{"compound": "KSeO₂Cl", "space_group": "P2₁/m", "method": "DFT (PBEsol)", "density [g/cm^3]": 2.729, "nearest-neighbor distance averaged over all atoms [angstrom]": 2.085, "unit cell dimension a [angstrom]": 5.067, "lattice parameter b [angstrom]": 5.684, "lattice parameter c [angstrom]": 7.839, "lattice parameter β (conventional cell) [degrees]": 90.65}
{"compound": "MnCd3O4", "space_group": "Pmmm", "system": "on the lattice of MgCd3O4", "method": "HSEsol", "net magnetization [μB per atom]": 0.62}
{"compound": "BeZn₄Se₂Te₃", "space_group": "Cm", "method": "DFT (PBEsol)", "remark": "without LO-TO splitting", "highest Γ-point phonon frequency [cm^-1]": 481}
{"compound": "CdMn2SnO6", "space_group": "R3", "method": "OFR2", "maximum local spin moment [μ_B]": 4.378}
{"compound": "BiSb3Se2Te4", "space_group": "R3m", "method": "r2SCAN+D3(BJ)", "unit cell dimension a [angstrom]": 4.224, "lattice parameter c [angstrom]": 60.93, "density [g/cm^3]": 6.576, "nearest-neighbor distance averaged over all atoms [angstrom]": 2.997}
{"compound": "Cr₈AlIn", "space_group": "P1̄", "method": "DFT (PBEsol)", "remark": "not the ground state; doubtful: it relaxed to a cell whose proportions differ from the given one's by over 8%", "aggregate compressional wave velocity VP [km/s]": 6.995, "polycrystalline shear wave velocity [km/s]": 3.782, "elastic Debye temperature θD [K]": 545.2}
{"compound": "Hf₂TiCoV₄Ge₄", "space_group": "Amm2", "system": "at 5 GPa", "method": "hybrid DFT (HSE06)", "calculated energy gap [eV]": 0.00}
{"compound": "LiYSe₂", "space_group": "I4₁/amd", "system": "on the lattice of LiYS2", "method": "hybrid DFT (HSE06)", "remark": "without LO-TO splitting", "highest Γ-point phonon frequency [cm^-1]": 259}
{"compound": "TiV₂Cr", "space_group": "P4/mmm", "method": "hybrid DFT (HSE06)", "remark": "without LO-TO splitting", "highest Γ-point phonon frequency [cm^-1]": 304}
{"compound": "Cu₂MgGeSSe₃", "space_group": "Cm", "system": "at 2 GPa", "method": "DFT (PBEsol)", "lowest optical phonon frequency at Γ (imaginary shown as negative) [cm^-1]": 50.64}
{"compound": "NaLi₂BiBr₆", "space_group": "R3", "method": "TASK", "electron effective mass [mₑ]": 1.79}
{"compound": "Ga₃AlN₄", "space_group": "I4̄2m", "system": "-3% uniaxial strain along [001]", "method": "DFT (PBEsol)", "lowest optical phonon frequency at Γ (imaginary shown as negative) [cm^-1]": 205.9}
{"compound": "Nb₂Mo₃", "space_group": "R3̄m", "system": "at 4 GPa", "method": "hybrid DFT (HSE06)", "calculated energy gap [eV]": 0.00}
{"compound": "KCu₃Se₂", "space_group": "P3̄m1", "method": "PET-OMAD-S (machine-learned potential)", "GH [GPa]": 8.95, "isotropic Young's modulus in the Voigt–Reuss–Hill (VRH) scheme [GPa]": 22.65, "C11 [GPa]": 44.09, "C12 [GPa]": 15.72, "C13 [GPa]": 12.56, "C33 [GPa]": 12.07}
{"compound": "TiC", "space_group": "P-6m2", "method": "DFT (LDA)", "lowest optical phonon frequency at Γ (imaginary shown as negative) [cm^-1]": 253.6}
{"compound": "PdAuIn₂", "space_group": "Fm3̄m", "method": "DFT (r2SCAN)", "volume per atom [Å³/atom]": 18.7}
{"compound": "YAl", "space_group": "Pm-3m", "method": "r2SCAN+D3(BJ)", "volume per atom [Å³/atom]": 23.0}
{"compound": "YInAl₂N₄", "space_group": "I4̄", "system": "+4.5% biaxial strain in the (001) plane", "method": "DFT (LDA)", "calculated energy gap [eV]": 1.53}
{"compound": "InAl₂N₃", "space_group": "I4̄m2", "system": "+1% biaxial strain in the (001) plane", "method": "revPBE0", "calculated energy gap [eV]": 3.65}
{"compound": "BaMg₂SbBi", "space_group": "P3m1", "method": "DFT (PBEsol)", "remark": "doubtful", "static dielectric constant": 18.0}
{"compound": "CMo₂", "space_group": "P3̄m1", "system": "+0.75% biaxial strain in the (10-10) plane", "method": "hybrid DFT (HSE06)", "calculated energy gap [eV]": 0.00, "measured": "unstrained CMo2 (phase not stated): band gap = 0 eV (a metal, no gap)"}
{"compound": "Hf₅S₃Se₅Te₂", "space_group": "P3m1", "method": "vdW-DF-C09", "near-Fermi-level density of states (DOS, window half-width ≈ 0.4 eV) [states/eV per atom]": 0.202}
{"compound": "KGaSe₂", "space_group": "I4̄2d", "method": "DFT (PBEsol)", "mean high-frequency relative permittivity": 5.561, "static refractive index n(0) averaged over directions": 2.358, "extraordinary minus ordinary refractive index": -0.079}
{"compound": "ZnPb₄Se₂Te₃", "space_group": "I4̄m2", "method": "r2SCAN+rVV10+SOC", "ΔEf [eV/atom]": -0.23}